| crystal | case | functional | remark | ballistic conductance per area (across the (001) plane) [×10¹⁵ S/m²] | ballistic conductance per area (across the (100) plane) [×10¹⁵ S/m²] | ballistic conductance per area (across the (010) plane) [×10¹⁵ S/m²] | ballistic conductance per area (across the (110) plane) [×10¹⁵ S/m²] | ballistic conductance per area (across the (101) plane) [×10¹⁵ S/m²] | ballistic conductance per area (across the (011) plane) [×10¹⁵ S/m²] |
|---|---|---|---|---|---|---|---|---|---|
| CrB-type ZrPt | DFT-r2SCAN optimised structure, a0 < c0 < b0 | DFT-HSE06 | the lattice has imaginary phonons at 295 K in one or more functionals | 0.328 | 0.491 | 0.353 | 0.482 | 0.462 | 0.329 |